DFT results

Calculations on Fe on Ga's site next to Sc on Ga's site in wurtzite GaN [P63mc] (charge +1, spin 2, about C1 symmetry, nucleus: Ga with 4 N at 1.92 to 1.98 Å, 3.23 Å from the atom with the most spin) with DD-PBE0 on HSE06 geometries (remark: the isotropic part lacks core polarization) yield an A_iso(⁶⁹Ga) of 14.7 MHz and a ⁶⁹Ga anisotropic hyperfine parameter b (A∥ = a + 2b) of 1.93 MHz.